Computed values

PBEsol ΔSCF on r2SCAN+rVV10 geometries run on clean Pd(111), In atom (in CH3In; bonded to C, and to 3 Pd of the surface) of reacted InMe3 (split into CH3In (on Pd) and 2 × CH3 (on Pd)), coverage 0.95 per nm² (remark: not checked against measurements; other products may be lower) finished: work-function-corrected In 3d5/2 core-level shift relative to In bonded to 3 C in gaseous InMe3 (adsorbate-free surface Φ added) = -1.28 eV
r2SCAN ΔSCF on r2SCAN+rVV10 geometries run on clean InAs(110) surface, surface In atom (bonded to 3 As, and to O of the adsorbate; 0.2 Å below the adsorbate-free surface's top heavy atom) beside the adsorbed product of the step H2O → OH* + H* (H2O dissociates at a bond to H), coverage 0.64 per nm² (remark: its lab check passed, but had no case like this; the product may have lower forms) finished: binding energy offset of the indium 3d5/2 photoemission peak from the substrate's own peak = -0.27 eV, initial-state part of BE(In 3d5/2) − BE(substrate In 3d5/2) = -0.64 eV, final-state (screening) contribution to the In 3d5/2 binding energy shift from the substrate line = 0.37 eV
HSE06 ΔSCF on r2SCAN+rVV10 geometries run on bare (111) surface of cubic bixbyite In2O3, surface In atom (bonded to 5 O, and to F of the adsorbate; 0.9 Å below the adsorbate-free surface's top heavy atom) beside reacted WF6 (split into F5W (on In and O) and F (on In)), coverage 0.56 per nm² (remark: its lab check passed, but had no case like this; other products may be lower) finished: binding energy offset of the indium 3d5/2 photoemission peak from the substrate's own peak = -0.11 eV
HSE06 ΔSCF on r2SCAN+rVV10 geometries run on bare β-Si3N4 (10-10) surface, In atom (in CH3In; bonded to C, and to 2 N of the surface) of reacted InMe3 (split into CH3In (on N) and 2 × CH3 (on Si)), coverage 0.76 per nm² (remark: not checked against measurements; other products may be lower) finished: In 3d5/2 BE shift (ref. In with 3 C neighbors in InMe3 gas) = 1.03 eV